Simulation summary

* BaGd₂Si₃O₁₀ (P2₁/m): DFT-r2SCAN electric field gradient Vzz at Ba 8.73 ×10²¹ V/m², EFG asymmetry (Ba) 0.19, magnitude of the Ba quadrupole coupling constant 49.8 MHz, maximum barium nuclear quadrupole resonance (NQR) frequency 25.1 MHz, electric field gradient Vzz at Gd 11.9 ×10²¹ V/m², EFG asymmetry (Gd) 0.59
* CsIn4Br5 (I4/mmm): r²SCAN+rVV10 electric field gradient Vzz at Cs 8.30 ×10²¹ V/m², EFG asymmetry (Cs) 0.00, magnitude of the Cs quadrupole coupling constant 0.688 MHz, maximum cesium nuclear quadrupole resonance (NQR) frequency 0.148 MHz
* CsNdO₂ (P6₃/mmc): DFT-r2SCAN electric field gradient Vzz at Cs -21.5 ×10²¹ V/m², EFG asymmetry (Cs) 0.00, magnitude of the Cs quadrupole coupling constant 1.78 MHz, maximum cesium nuclear quadrupole resonance (NQR) frequency 0.382 MHz, electric field gradient Vzz at O 0.48 ×10²¹ V/m², EFG asymmetry (O) 0.00
* ScHfRuRh (P4mm): DFT-r2SCAN electric field gradient Vzz at Rh -4.29 ×10²¹ V/m², EFG asymmetry (Rh) 0.00
* ScNi₄P₃ (P4/mmm): DFT-r2SCAN electric field gradient Vzz at Sc -0.72 ×10²¹ V/m², EFG asymmetry (Sc) 0.00, magnitude of the Sc quadrupole coupling constant 3.84 MHz, maximum scandium nuclear quadrupole resonance (NQR) frequency 0.824 MHz, electric field gradient Vzz at Ni -1.74 ×10²¹ V/m², EFG asymmetry (Ni) 0.67
* SrY₂Ag₂ (P4/mbm): DFT-r2SCAN electric field gradient Vzz at Ag -7.99 ×10²¹ V/m², EFG asymmetry (Ag) 0.42
* Cs₃BeF₅ (I4/mcm): DFT-r2SCAN electric field gradient Vzz at Be 0.00 ×10²¹ V/m²
* Na3Sr3GaP4 (P63mc): r²SCAN+rVV10 electric field gradient Vzz at Na 1.18 ×10²¹ V/m², EFG asymmetry (Na) 0.82, magnitude of the Na quadrupole coupling constant 2.97 MHz, maximum sodium nuclear quadrupole resonance (NQR) frequency 1.64 MHz, electric field gradient Vzz at Sr -3.18 ×10²¹ V/m², EFG asymmetry (Sr) 0.92
* Ce₂InBr₈ (C2/m): r²SCAN+U electric field gradient Vzz at In -7.02 ×10²¹ V/m², EFG asymmetry (In) 0.54, magnitude of the In quadrupole coupling constant 131 MHz, maximum indium nuclear quadrupole resonance (NQR) frequency 21.3 MHz
* YRh2Sb2 (P4/nmm): DFT-r2SCAN electric field gradient Vzz at Y 1.98 ×10²¹ V/m², EFG asymmetry (Y) 0.00
* Ca₃Ag₇Al₂ (R3̄m): DFT-r2SCAN electric field gradient Vzz at Al -1.37 ×10²¹ V/m², EFG asymmetry (Al) 0.00, magnitude of the Al quadrupole coupling constant 4.85 MHz, maximum aluminum nuclear quadrupole resonance (NQR) frequency 1.46 MHz
* Cs₂LiCuH₄ (Fddd): DFT-r2SCAN electric field gradient Vzz at H 0.51 ×10²¹ V/m², EFG asymmetry (H) 0.57, magnitude of the H quadrupole coupling constant 0.035 MHz, maximum hydrogen nuclear quadrupole resonance (NQR) frequency 0.031 MHz
* Y₈P₃NSe₃ (R3̄m): DFT-r2SCAN electric field gradient Vzz at P -0.84 ×10²¹ V/m², EFG asymmetry (P) 0.52, electric field gradient Vzz at N 0.22 ×10²¹ V/m², EFG asymmetry (N) 0.00, magnitude of the N quadrupole coupling constant 0.108 MHz, maximum nitrogen nuclear quadrupole resonance (NQR) frequency 0.081 MHz
* MoNi₁₂In₃ (P4/mmm): DFT-r2SCAN electric field gradient Vzz at Mo 3.01 ×10²¹ V/m², EFG asymmetry (Mo) 0.00, magnitude of the Mo quadrupole coupling constant 1.60 MHz, maximum molybdenum nuclear quadrupole resonance (NQR) frequency 0.480 MHz
* BaPtAuBiSb (P21/m): r²SCAN+rVV10 electric field gradient Vzz at Ba 2.72 ×10²¹ V/m², EFG asymmetry (Ba) 0.02, magnitude of the Ba quadrupole coupling constant 15.5 MHz, maximum barium nuclear quadrupole resonance (NQR) frequency 7.77 MHz, electric field gradient Vzz at Bi -31.3 ×10²¹ V/m², EFG asymmetry (Bi) 0.00
* ordered AgTe₀.₅S₁.₅ (C2/c): DFT-r2SCAN electric field gradient Vzz at Ag -1.94 ×10²¹ V/m², EFG asymmetry (Ag) 0.13, electric field gradient Vzz at Te -18.0 ×10²¹ V/m², EFG asymmetry (Te) 0.02